DFT results

r2SCAN+rVV10 gives a 5-layer stack of WS2 in AbA CaC AbA CaC AcA stacking (site order: bottom to top, uppercase = anion) (remark: not checked against measurements) an Eb per interface of 22.42 meV/Å², a potential step ΔV (upper minus lower vacuum) of 54.2 mV and a vertical 2D polarization (up is positive) of 0.480 pC/m.

rev-vdW-DF2 gives a 6-atom Al cluster on 4H-SiC(0001), with one H on each top Si atom (lowest form found, unreacted with the surface) (remark: the same calculation in r2SCAN+rVV10 missed its lab check; a larger cell may hold a lower, longer shape) an Eb = [n E_adatom/slab − E_cluster/slab − (n − 1) E_slab]/n of 1.61 eV, an energy per metal atom referenced to the bulk phase of the metal of 1.34 eV, a mean adsorption energy per atom relative to free atoms (positive = exothermic) of 2.01 eV, an E_frag (4 + 2 atoms, fragments adsorbed) of 3.24 eV and an E_frag (3 + 3 atoms, fragments adsorbed) of 3.83 eV.

GGA-PBEsol predicts that antipolar Pbca ZrO2 co-doped with 12.5% Gd and 6.25% Ge on the cation sublattice and charge-compensated by 3.12% vacancies on the O sublattice (stress-free, Zr26Gd4Ge2O62 SQS supercell, one configuration) (remark: not checked against measurements; the polar phase is strongly distorted) has a relative energy (polar Pca2_1 phase = 0) of 4.9 meV per formula unit.

LAK on r2SCAN geometries predicts that a Zn atom (bonded to 5 O; 3.65 Å from the defect) at an O vacancy holding one H (charge +1; as H on metal; the missing O was bonded to 2 In and 2 Zn; nearest metals Zn at 1.9 Å, In at 2.1 Å, In at 2.3 Å, Zn at 2.9 Å and Zn at 3.5 Å) in amorphous In-Zn oxide (In:Zn = 1:2) (remark: such values missed their lab check; a learned potential made the glass) has a C_Q(⁶⁷Zn) of -17.0 MHz.

r2SCAN+rVV10 on r2SCAN geometries gives an added Cu atom in a-SiCN:H (H content 21 at.%) (in charge state 0, mean value across supercells) (remark: not checked against measurements; the glass is a bond-switching model; charge or spin leaves the guest in some cells; the guest binds to a flaw of the glass in some cells; may be too low, as a lower state was found) an activation barrier for moving 10 Å from the ground-state site of 1.75 eV.

transition-state theory on rev-vdW-DF2//r2SCAN+rVV10 predicts that the reaction HfCp(NMe2)3 → Hf(C5H5)(NMe2)2* + NMe2* (HfCp(NMe2)3 = (cyclopentadienyl)tris(dimethylamido)hafnium) at a full inhibitor layer of iodoethane (bound by EtI → C2H4* + I* + ½ H2; 2.7 per nm²) on clean W(110) (cell footprint 1.48 nm², gas pressure set to 10 Pa) (remark: not checked against measurements; the inhibitors move aside, over an unknown barrier; with estimated vibrations) has a log k (base 10, k in s⁻¹) for the surface reaction from the adsorbed state at 250 °C of -12.3.

r2SCAN meta-GGA gives an ordered alloy with germanium at a site fraction x = 1/8 on the silicon sublattice of Si (Fd-3m) (Si7Ge (P-43m), uncharged cell, stretched in the [111] direction with all other strains free to relax) (remark: not checked against measurements; earlier instabilities weren't tested) an ideal strength in tension (first peak of the true stress vs. strain curve) of 20.5 GPa, an engineering tensile strain at peak stress of 18.8 % and an ideal tensile strength change (σ_alloy − σ_host)/σ_host of -4.1 %.

LAK ΔSCF on r2SCAN geometries predicts that an O atom (neighbours Ga at 1.84 Å (which has 4 O), Zn at 1.88 Å (4 O), In at 2.13 Å (5 O); 3.94 Å from the defect) at interstitial H (charge -1; as H on metal; nearest metals Zn at 1.7 Å, Ga at 1.7 Å, Ga at 3.1 Å, Ga at 3.4 Å and Zn at 3.5 Å) in amorphous In-Ga-Zn oxide (In:Ga:Zn = 2:2:1) (remark: not checked against measurements; a learned potential made the glass; usually not the lowest form at this charge; without the cell's charged background, about 0.2 eV higher per unit of positive charge) has an O 1s chemical shift in binding energy, referenced to the average of all O sites in the defect-free film of -0.16 eV.

transition-state theory on optB88-vdW//r2SCAN+rVV10 (no better than guessing on published processes) predicts that the initial uptake of (1,3-cyclohexadiene)(p-cymene)ruthenium after the inhibitor aniline (100 Pa; a full layer wherever it stays) on pristine Ru(0001) against a methylated amorphous SiO2 model of SiOCH bearing 2.8 Si-CH3 and 1.4 OH groups per nm² (precursor supplied at 10 Pa) (remark: r2SCAN+rVV10 missed its lab check on sticking probabilities; first steps on ideal surfaces, not a film's selectivity; one patch of a glass that a learned potential made; the limits are for a further step that takes 1 s or no time; the slab may have a lower form; this approach missed its lab check on selectivity; uptake on Ru(0001) may be too high; uptake on SiOCH is rough) has a lower estimate of log10 of the relative uptake rate, Ru(0001) vs. SiOCH, at T = 150 °C of 3.7, a lower estimate of log10 of the relative uptake rate, Ru(0001) vs. SiOCH, at T = 250 °C of 3.1, a lower estimate of log10 of the relative uptake rate, Ru(0001) vs. SiOCH, at T = 350 °C of 2.7, an upper bound on log10 of the uptake-rate ratio, Ru(0001) to SiOCH, at 150 °C of 9.4, an upper bound on log10 of the uptake-rate ratio, Ru(0001) to SiOCH, at 250 °C of 10.2 and an upper bound on log10 of the uptake-rate ratio, Ru(0001) to SiOCH, at 350 °C of 10.7.

ωB97M-V/SMD//B3LYP-D4 with no outer waters gives aqueous-phase [Sn(CH3N5)(OH)(H2O)2]+ (distorted seesaw, singlet, ligand bound by 1 ring N, protonated at ring N; ligand, in any protonation state: 5-aminotetrazolate) a ligand ring N–Sn Wiberg bond order of 0.43, a WBI(Sn–OH) of 0.62, a Sn–Ow Wiberg bond index (min) of 0.21 and a maximum tin–water bond order (Wiberg) of 0.23.

transition-state theory on rev-vdW-DF2//r2SCAN+rVV10 predicts that the reaction Mo(C6H6)2 → C12H11Mo* + H* (by C-H scission, on the surface's metal atoms) at a full inhibitor layer of bis(dimethylamino)dimethylsilane (bound by SiMe2(NMe2)2 → SiC4H12N* + C2H6N*; 1.1 per nm²), less one molecule per cell, on bare TiN(100) slab (cell footprint 1.78 nm², gas pressure set to 10 Pa) (remark: not checked against measurements; a structure isn't fully relaxed; its electronic state is in doubt; with estimated vibrations) has a log10 of the reaction probability per impingement at T = 250 °C of -11.5.

r2SCAN+rVV10//rev-vdW-DF2 gives an adlayer of NH3 on the Si-terminated (110) surface of Mo5Si3 (cell cross-section 1.01 nm^2) (remark: not checked against measurements) a mean adsorption energy per adsorbate at 1.0 per nm² (negative values mean binding) of -1.01 eV, a mean adsorption energy per adsorbate at 2.0 per nm² (negative values mean binding) of -0.95 eV, a mean adsorption energy per adsorbate at 3.0 per nm² (negative values mean binding) of -0.89 eV, a mean adsorption energy per adsorbate at 4.0 per nm² (negative values mean binding) of -0.68 eV and a mean adsorption energy per adsorbate at 5.0 per nm² (negative values mean binding) of -0.51 eV.